Simulation summary

Formula & Space group & Functional & Debye temperature derived from elastic moduli [K] \\
\hline
Ba$_4$N$_2$HI & No. 166 & GGA-PBEsol & 207.8 \\